First-principles data

## gas-phase reaction YCp2(OMe) → YCp2 + OMe
a collision-limit estimate on ωB97M(2)//PBE0-D3(BJ) results
remark: not checked against measurements
log10 of the upper limit to the high-pressure-limit rate constant (s⁻¹) at 200 °C: -34.3
log10 of the upper limit to the high-pressure-limit rate constant (s⁻¹) at 300 °C: -25.2
log10 of the upper limit to the high-pressure-limit rate constant (s⁻¹) at 400 °C: -18.7

## thermal ALD of Mo on Mo(110) from Mo(CO)6, then H2O2, doses: 10 Pa for 2 s then 100 Pa for 10 s, with 5 s purges
a mean-field microkinetic model on optB88-vdW//rev-vdW-DF2 (worse than guessing on published processes) results
remark: this model missed its lab check; the model has no sink for the precursor's carbon, so any that stays limits growth; saturation is unsure, as dense layers rebuild the surface; unlimited, CVD-like growth from an endless supply of gas, with solid MoO2 favoured
net growth per cycle (GPC) of Mo at 200 °C: 580 atoms/nm²

## gaseous VI2⁺, triplet, cation of: vanadium diiodide
r2SCAN-D4//ωB97X-D3(BJ) results
quintet-state electronic energy with respect to the triplet state: 0.81 eV

## freestanding 2H-phase WSe₂ monolayer with one Se atom replaced by W under 2% in-plane biaxial tension
r2SCAN+rVV10 results
remark: not checked against measurements
formation energy when neutral (from bcc W and solid Se): 6.31 eV
E_form of the neutral defect, W-rich: 5.51 eV
E_form of the neutral defect, Se-rich: 7.89 eV

## quartz (silicon(IV) oxide) in P3₂21, pair made of a phosphorus dopant on a silicon site and a missing silicon atom, charge -3, C1 symmetry, local vibrational mode: the highest of 2 found about its light atoms, mainly a stretch of O-P
RPBE at r2SCAN's lattice results
remark: its lab check passed, but had no case like this; further local modes may be missing
harmonic vibrational frequency: 1303 1/cm

## aqueous cleavage of the Ga-O bond of Ga(OH)2(H2O)-OZn(OH)(H2O)2 (a cluster model of an oxide of In, Ga, Zn or Sn, such as IGZO or ITO) by F⁻, 3 further explicit waters, etchant at 1 mol/L, a path on which the metal first binds the new group
ωB97M-V/C-PCM//B3LYP-D4 results
remark: this method missed its lab check; the metal has fewer neighbors than in many solids, so may react far more easily than its film; the metal may hold too few waters; ωB97M-V's barriers on metals are below measured ones; forms with a further bridge, which can be much lower, were left out
Gibbs energy of activation at 25 °C taken as the largest increase from the reactants or any preceding minimum: 17.1 kJ mol⁻¹
base-10 logarithm of the per-bond Eyring rate in s⁻¹ at 25 °C and an etchant concentration of 1 mol L⁻¹: 9.8

## amorphous InGaZnO4 with 6.9 OH per nm², etch step *Ga + *OH + HCl(g) → *Ga-Cl + H2O(g) (HCl turning OH into H2O, with its Cl going to Ga), 1.16 nm² cell
rev-vdW-DF2//r2SCAN+rVV10 results
remark: not checked against measurements; no saddle was found; one patch of a glass that a learned potential made; the barrier from the intact adsorbed state is unknown; the surface is metastable, as it has a lower form
overall barrier including desorption (largest rise from any state to a later one): 0.54 eV

## interstitial proton bonded to nitrogen at a (112̄0)-oriented 180° domain wall of wurtzite AlN, the armchair inversion boundary, charge +1, one defect per 107 Å² of wall, wall moving held flat
r2SCAN on r2SCAN+rVV10 geometries results
remark: not checked against measurements; the defect partly reverses its neighbours; uncorrected for its images' field, which can attract the wall
energy barrier for the domain wall to step through the defect in the easier direction: 2.307 eV
ΔE‡ of the domain-wall step through the defect, harder direction: 2.307 eV
overall energy barrier for the domain wall to pass the defect, easier direction: 2.499 eV
highest overall energy barrier for domain-wall motion past the defect in the harder direction: 2.500 eV

## reaction CHCHCHCHCHO* + O* → CHCHCHCHCO* + OH* on the Co(0001) surface
rev-vdW-DF2 results
C-H bond length in the transition state (breaking bond): 1.48 Å
H···O distance in the TS geometry (bond making): 1.28 Å
imaginary frequency of the transition state (magnitude, rigid slab): 1573 1/cm
transition-state net Bader charge of the adsorbate: -1.95 e
ZPE correction to the forward barrier: -0.13 eV

## bare (110)-oriented tungsten surface, C atom (in C2H4O; bonded to O and C, and to 3 W of the surface) of reacted acetic acid (split into C2H4O (on W) and O (on W)), coverage 0.88 per nm²
PBEsol ΔSCF on r2SCAN+rVV10 geometries results
remark: not checked against measurements; other products may be lower
C 1s CLS (reference: C bonded to 2 O and C in AcOH gas, adsorbate-free surface WF added): -5.25 eV

## bare (111)-oriented copper surface, ordered monolayer of the phosphonic acid C10H6F17O3P (R-PO(OH)2 → RPO3* + H2, R = 1H,1H,2H,2H-perfluorodecyl), 3.64 molecules per nm², 2 per cell
r2SCAN+rVV10 on rev-vdW-DF2 geometries results
remark: not checked against measurements
ΔE_rxn per molecule (vs uncoated surface + gas, negative if favourable): -1.84 eV
WF of the uncoated surface: 4.93 eV

## a free-standing (001) film of 6 cation layers cut from tetragonal (P42/nmc) Hf0.5Zr0.5O2, indexed on a 3.6 × 3.6 × 5.2 Å cell, Hf and Zr in alternate planes, with 1 NH3 taken up on each face per 26 Å² cell
PBEsol on r2SCAN+rVV10 geometries results
remark: not checked against measurements; the film left that phase as it relaxed, and what it became depends on the search; sensitive to the arrangement of H
absolute value of the vacuum-level discontinuity across the film: 0.00 eV